{"compound": "monoclinic Ba₂Mg₃Si₄", "space_group": "C2/m, No. 12", "method": "r²SCAN", "bulk elastic modulus [GPa]": 53}
{"compound": "C10H17Cl5ORuS2", "space_group": "P-1", "method": "r2SCAN+rVV10", "E above hull [meV atom⁻¹]": 115, "crystal binding energy relative to isolated atoms [eV/atom]": 4.17, "mass per unit volume [g/cc]": 1.97}